According to LAK on r2SCAN geometries, an O atom (bonded to 1 Ga and 2 Zn; 2.82 Å from the defect) at an O vacancy (charge 0; the missing O was bonded to 1 In, 1 Ga and 1 Zn; nearest metals In at 1.4 Å, Ga at 1.6 Å, Zn at 2.3 Å, Zn at 2.8 Å and Zn at 3.0 Å) in InGaZnO4 in the amorphous phase (remark: such values missed their lab check; a learned potential made the glass) has a ¹⁷O quadrupole coupling constant (C_Q) of 2.82 MHz.